Calculated properties

Compound, Functional, Result
(11-23) grain boundary in Ru with interstitial S at site 2, "r2SCAN (VASP, on a learned potential's structure, cutoff ev: 450, mesh ang: 32, semicore: True)", segregation energy per defect -2.33 eV
Σ3 twist (110) copper grain boundary with an impurity O atom occupying interstice 1, DFT-r2SCAN, segregation energy per defect -0.77 eV; excess volume 0.474 Å
"a Σ11(113) grain boundary in Cu with S in hole 2 and O for its tight atom, in a 2-fold cell", "PET-MAD (a learned potential, grain ang: 15, relaxed ang: 10)", segregation energy per defect -0.26 eV; boundary energy -0.0400 J/m²; excess volume 1.24 Å
Rh Σ11(113) with O_i at GB site 1, "r2SCAN (VASP, on a learned potential's structure, coarse mesh)", segregation energy per defect -1.07 eV; boundary energy -0.94 J/m²
Σ5(210) Cu grain boundary with C at interstitial sites 1 and 2, "HSE06 (VASP, on a learned potential's structure, coarse mesh)", segregation energy per defect -1.63 eV; boundary energy -2.74 J/m²
Mo Σ5(310) GB with S substituting for Mo at the expanded site, "LDA (Quantum ESPRESSO, on a learned potential's structure, mesh ang: 32)", segregation energy per defect -2.15 eV; boundary energy -0.42 J/m²
"a (10-15) grain boundary in Ru, second form, with its tight atom taken out", DFT-r2SCAN, segregation energy per defect -1.51 eV; boundary energy 2.508 J/m²; excess volume 0.396 Å
tungsten Σ = 3 (111) boundary with one compressed-site vacancy per 2-fold supercell, "r2SCAN (our DFT code, on a learned potential's structure, mesh ang: 32)", segregation energy per defect -2.48 eV
Σ5(310) GB in W with interstitial C at site 1, "r2SCAN (our DFT code, on a learned potential's structure, grain ang: 18, mesh ang: 24, relaxed ang: 12)", segregation energy per defect -2.77 eV; boundary energy -0.41 J/m²
Σ9(221) boundary in iridium with its spacious atomic site left vacant, "r2SCAN (VASP, on a learned potential's structure, cutoff ev: 450, mesh ang: 32)", segregation energy per defect -1.30 eV; boundary energy 1.50 J/m²
Σ13(510) grain boundary in Mo with C at interstitial site 1 and O at the roomy substitutional site, "PET-MAD (a learned potential, grain ang: 16, relaxed ang: 11)", segregation energy per defect -1.45 eV; boundary energy -0.16 J/m²; excess volume 1.44 Å
"Σ3(111) grain boundary in molybdenum with oxygen segregated to interstitial site 1, in a 2-fold cell", "LDA (VASP, on a learned potential's structure, mesh ang: 32)", segregation energy per defect -2.56 eV